First-principles data

Within PBE, orthorhombic Cd₃Ag₃Sn₂ in Pmm2, no. 25 is found to have a lattice parameter a of 4.788 Å, a b of 6.075 Å, a c-axis lattice parameter of 6.088 Å, a density of 8.423 g/cm³, a mean nearest-neighbor separation of 2.977 Å and an average distance from Cd to its 12 nearest neighbors of 3.166 Å. rhombohedral NaLiN₂O₆ in R-3, no. 148 was studied in MACE-MPA-0+D3(BJ) (machine-learned potential), where its bulk modulus B_0 equals 39 GPa.